Calculated properties

formula; space group; case; method; remark; γ_surf [J m⁻²]
Fe2AsI; P-6m2; (11-20)-oriented surface, 7.5 Å film; PBE; doubtful: it includes the strain energy of another functional's geometry; 0.31
BiInBa2; Amm2; (010)-oriented surface, 10.6 Å film; PET-OMat-S (machine-learned potential); -; 0.42